Calculated properties

| crystal | symmetry | case | method | remark | isotropic ²⁹Si hyperfine coupling a [MHz] | axial ²⁹Si hyperfine coupling b (A∥ = a + 2b) [MHz] |
|---|---|---|---|---|---|---|
| diamond cubic Si | Fd-3m | substitutional Cu atom (CuSi), charge +1, spin 1, about C3v symmetry, nucleus: Si with 4 Si at 2.35 to 2.38 Å, 5.87 Å from the atom with the most spin, mean of 3 alike | PBEsol on HSE06 geometries | the ground state is unsure; the isotropic part lacks core polarization | -4.26 | -1.51 |